DFT results

When CaRuPb2O6 (R3) (R3 order with 71% unlike pairs) is calculated with HISS (remark: doubtful: it includes the strain energy of another functional's geometry), the E − E(R-3 order, 57% unlike pairs) is 23.46 meV per atom.